ωB97M-V//ωB97X-D3(BJ) gives the gas-phase dissociation WOCl4(OMe2) → WOCl4 + Me2O (remark: not checked against measurements) a D_0 of 0.75 eV.

PBE0-D3(BJ)//ωB97X-D3(BJ) gives the gas-phase dissociation SiMe(OEt)2 → Si(OEt)2 + CH3 (remark: not checked against measurements) a D_0 of 1.84 eV.

B2GP-PLYP-D3(BJ)//ωB97X-D3(BJ) gives cleavage of the CHF2–H bond in gas-phase CH2F2 (remark: not checked against measurements) a D_0 of 4.21 eV.

r2SCAN-D4//ωB97X-D3(BJ) predicts that the gas-phase dissociation AlCpCl2 → AlCpCl + Cl (remark: not checked against measurements) has a D_0 of 4.75 eV.